Computed values

When orthorhombic ThRe2SiC in Cmcm is calculated with r²SCAN, the total magnetic moment per atom is 0.0 μB per atom. We ran GGA-PBE on Rh<sub>2</sub>GaTe in P4/nmm, tetragonal and found that its total magnetic moment per atom is 0.0 μB per atom. We ran r²SCAN on Ba5Ta2Sb2O15 in P-3m1 and found that its total magnetic moment per atom is 0.0 μB per atom. We ran r²SCAN on Ti3As2S6 in R-3m and found that its total magnetic moment per atom is 0.0 μB per atom. When Mo<sub>2</sub>O<sub>4</sub>(P<sub>2</sub>O<sub>7</sub>) in P2<sub>1</sub>/m, monoclinic is calculated with r2SCAN+rVV10, the total magnetic moment per atom is 0.0 μB per atom. We ran r2SCAN+D3 on Rb2LaBrF4 in P4/mmm and found that its total magnetic moment per atom is 0.0 μB per atom. When sodium beryllate in P2<sub>1</sub>/c, monoclinic is calculated with r²SCAN, the total magnetic moment per atom is 0.0 μB per atom. We ran r2SCAN+rVV10 on Rb2SiP2 in Ibam and found that its total magnetic moment per atom is 0.0 μB per atom. We ran GGA-PBE on CsNi5InSe2 in P4/mmm and found that its total magnetic moment per atom is 0.0 μB per atom. When K2SiTeO6 in R3 is calculated with r²SCAN, the total magnetic moment per atom is 0.0 μB per atom. When Cs4GeO4 in P-1 is calculated with r²SCAN, the total magnetic moment per atom is 0.0 μB per atom. When Zr<sub>2</sub>Pb<sub>2</sub>B in P-3m1, trigonal is calculated with r²SCAN, the total magnetic moment per atom is 0.0 μB per atom. When ThAs in Fm-3m is calculated with r²SCAN, the total magnetic moment per atom is 0.0 μB per atom. We ran r²SCAN on NaAlTi<sub>2</sub>GeO<sub>8</sub> in Cm, monoclinic and found that its total magnetic moment per atom is 0.0 μB per atom. We ran r2SCAN+rVV10 on Ba<sub>2</sub>ZnBiN in P2<sub>1</sub>/m, monoclinic and found that its total magnetic moment per atom is 0.0 μB per atom. We ran r²SCAN on Os2ZrAl in Fm-3m and found that its total magnetic moment per atom is 0.0 μB per atom.